orthopyroxene-type manganese metagermanate
functional: vdW-DF3-opt2
theoretical direct band gap: 0.26 eV